First-principles data

Calculations on MnP-type platinum monosilicide with rev-vdW-DF2 yield a shortest Pt-Pt distance of 2.908 Å, a shortest Pt-Si distance of 2.431 Å and a shortest Si-Si distance of 2.897 Å.
With rev-vdW-DF2, we obtain for Cu3Au-type Pt<sub>3</sub>Zn a shortest Pt-Pt distance of 2.766 Å and a shortest Pt-Zn distance of 2.766 Å.
Calculations on platinum (Pt) (space group Fm-3m) (sheared along [100] on (001), cell otherwise free to relax) with r2SCAN meta-GGA (remark: a lower, probably false magnetic state was set aside) yield a shortest Pt-Pt distance (among the unstrained crystal's neighbours, at the highest stress) of 2.74 Å and a longest Pt-Pt distance (among the unstrained crystal's neighbours, at the highest stress) of 2.88 Å.
Calculations on diplatinum silicide (Pt<sub>2</sub>Si) (space group I4/mmm) with rev-vdW-DF2 yield a shortest Pt-Pt distance of 2.797 Å and a shortest Pt-Si distance of 2.483 Å.